Computed values

G0W0@ωB97X-D3(BJ)//ωB97X-D3(BJ) run on gaseous ZnCl2(NMe3), name: dichloro(trimethylamine)zinc (remark: not checked against measurements) finished: BE of occupied level 14 (levels counted from the highest, degeneracies grouped) = 17.5 eV, BE of occupied level 15 (levels counted from the highest, degeneracies grouped) = 18.0 eV, BE of occupied level 16 (levels counted from the highest, degeneracies grouped) = 21.2 eV, BE of occupied level 17 (levels counted from the highest, degeneracies grouped) = 23.7 eV, BE of occupied level 18 (levels counted from the highest, degeneracies grouped) = 24.1 eV, BE of occupied level 19 (levels counted from the highest, degeneracies grouped) = 30.1 eV
G0W0@ωB97X-D3(BJ)//ωB97X-D3(BJ) run on gaseous ZnMe2(NMe3), name: dimethyl(trimethylamine)zinc (remark: not checked against measurements) finished: BE of occupied level 14 (levels counted from the highest, degeneracies grouped) = 20.4 eV, BE of occupied level 15 (levels counted from the highest, degeneracies grouped) = 20.9 eV, BE of occupied level 16 (levels counted from the highest, degeneracies grouped) = 23.5 eV, BE of occupied level 17 (levels counted from the highest, degeneracies grouped) = 29.4 eV